Computed values

When a nitrogen-for-oxygen substitution paired with a magnesium-for-zirconium substitution in monoclinic zirconia (P21/c) (charge +2, spin 1/2, on the O site with 3 Zr at a mean 2.09 Å, about C1 symmetry, nucleus: Zr with 7 O at 2.05 to 2.29 Å, 3.09 Å from the atom with the most spin) is calculated with PBEsol on HSE06 geometries (remark: the isotropic part lacks core polarization), the axial ⁹¹Zr hyperfine coupling b (A∥ = a + 2b) is -3.54 MHz.